Calculations on LiGa(CO3)2 [R-3, No. 148] with r²SCAN shifted to the HSE06 gap yield a n∞ of 1.71, an ε∞ of 2.94, an index of refraction at 589 nm of 1.73, a birefringence in the long-wavelength limit of 0.214, a Δn(589 nm) of 0.225 and an Abbe's number of 62.